Simulation summary

We ran r²SCAN ΔSCF on r²SCAN+rVV10 geometries on a surface In atom (bonded to 5 O, and to Cl of the adsorbate; 0.8 Å below the adsorbate-free surface's top heavy atom) beside reacted ZrCl4 (split into Cl3Zr (on In and O) and Cl (on In)) on uncovered (111) face of In2O3 in its bixbyite form (coverage 0.56 × 10¹⁴ cm⁻²) (remark: its lab check passed, but had no case like this; its calibration, in a metal, may not carry over; other products may be lower) and found that its In 3d5/2 BE (vs. E_vac of the adsorbate-free surface, one-point calibration to experiment) is 449.29 eV.